With DFT-PBE, we obtain for orthorhombic Ti2ZrWN2 (space group Amm2, No. 38) (remark: doubtful: it includes the strain energy of another functional's geometry) an E_f of -1.12 eV atom⁻¹.
Calculations on orthorhombic RuSe2 (space group Pnnm, No. 58) with DFT-PBEsol yield an E_f of -0.46 eV atom⁻¹. Measurements on RuSe2 (Pa-3) find a formation enthalpy of -170.55 kJ/mol.
With DFT (LDA), we obtain for heazlewoodite (Ni3S2) an E_f of -0.57 eV atom⁻¹. In experiments on it, the formation enthalpy is -47.5 kcal/mol, or -0.412 eV/atom (298 K, H2-H2S equilibrium).
With PET-OMat-S (machine-learned potential), we obtain for orthorhombic Ga3P2Sb (space group Imm2, No. 44) an E_f of -0.29 eV atom⁻¹.
With LAK, we obtain for tetragonal AgLaSb2 (space group P4/nmm, No. 129) (remark: doubtful: it includes the strain energy of another functional's geometry) an E_f of -0.70 eV atom⁻¹.
Calculations on trigonal MgGeN2 (space group P3m1, No. 156) with DFT (LDA) yield an E_f of -0.78 eV atom⁻¹.
Calculations on Pb2ZnSe2Te (space group I4/mmm) with DFT-PBEsol yield an E_f of -0.37 eV atom⁻¹.
With DFT (r2SCAN), we obtain for tetragonal ZnCdSe2 (space group P-4m2, No. 115) an E_f of -0.79 eV atom⁻¹.
Calculations on trigonal Al2PSb (space group P3m1, No. 156) with DFT-PBE yield an E_f of -0.31 eV atom⁻¹.
Calculations on ZrHfN2 (space group P-6m2) with MACE-MPA-0 (machine-learned potential) yield an E_f of -1.75 eV atom⁻¹.
Calculations on orthorhombic NbWCSi (space group Pmm2, No. 25) with PET-OMat-S (machine-learned potential) yield an E_f of -0.06 eV atom⁻¹.
Calculations on tetragonal TiHf3H8 (space group I4/mmm, No. 139) with DFT (LDA) yield an E_f of -0.77 eV atom⁻¹.